Simulation summary

Within ωB97M-V//ωB97X-D3(BJ), gaseous TaFCl3 (name: trichlorofluorotantalum) (remark: spin-contaminated) is found to have a Ta 5d share of the extra electron's orbital in the relaxed anion of 71 %, a Ta 6s share of the extra electron's orbital in the relaxed anion of 26 % and a root-mean-square radius of the extra electron's orbital in the relaxed anion of 1.6 Å.
gaseous Ta(SiH3)F4 (name: tetrafluoro(silyl)tantalum) was studied in ωB97M-V//ωB97X-D3(BJ), where its Ta 5d share of the extra electron's orbital in the relaxed anion equals 72 %, its F 2p share of the extra electron's orbital in the relaxed anion equals 15 %, its H 1s share of the extra electron's orbital in the relaxed anion equals 4 %, its share of the extra electron's orbital in the relaxed anion that lies outside the free atoms' occupied shells equals 9 % and its root-mean-square radius of the extra electron's orbital in the relaxed anion equals 1.5 Å.
Within ωB97M-V//ωB97X-D3(BJ), gaseous TaCl4(OCH2CF3) (name: tetrachloro(2,2,2-trifluoroethoxo)tantalum) is found to have a Ta 5d share of the extra electron's orbital in the relaxed anion of 68 %, a Cl 3p share of the extra electron's orbital in the relaxed anion of 25 %, a share of the extra electron's orbital in the relaxed anion that lies outside the free atoms' occupied shells of 7 % and a root-mean-square radius of the extra electron's orbital in the relaxed anion of 1.7 Å.
Within ωB97M-V//ωB97X-D3(BJ), gaseous TaOBr2 (name: dibromooxotantalum) is found to have a Ta 5d share of the extra electron's orbital in the relaxed anion of 64 %, a Ta 6s share of the extra electron's orbital in the relaxed anion of 33 % and a root-mean-square radius of the extra electron's orbital in the relaxed anion of 1.7 Å.